DFT results

TiZrHf2Se8 (No. 12) by HSE06+D3 => ΔE_mix vs. R-3m Hf3TiSe8 and R-3m Zr3TiSe8 0.475 meV per atom